Sr(N3)2 (Fddd); r2SCAN0; theoretical band gap 6.03 eV
Co3O4 (Fd-3m); optB86b-vdW; spin moment of Co 2.10 μB; vs measured: ordered moment 3.25 μB (for Co, 4.2 K, Co2+ site)
thallium cadmium iodide Tl4CdI6 (P4/mnc); OFR2; formation energy -0.68 eV per atom
KH3Se2O6 (Pbcn), at the r2SCAN+rVV10 geometry; DD-r2SCANH with spin-orbit coupling; theoretical band gap 7.99 eV; vs measured: optical gap 4.9 eV (single crystal, 298 K, approximate value, optical absorption edge)